At the r2SCAN meta-GGA level, a Ga dangling bond (backed by two As and one O) with added O near the interface of Al2O3 on cation-terminated In0.5Ga0.5As(001) (0.4 Å into the In0.5Ga0.5As from interface 1, the upper cation-terminated (001) face of In0.5Ga0.5As against Al2O3) (remark: one site in one model; the site was built around H, so may be tight; a lower structure may be missing; the passivant also bonds to other atoms; includes a wider rearrangement of the stack; not checked against measurements) shows a binding energy (positive if bound) relative to a free O atom (charge -1 before and after) of 5.77 eV and a binding energy (positive if bound) relative to a free O atom (Fermi level at the CBM of In0.5Ga0.5As) of 4.86 eV.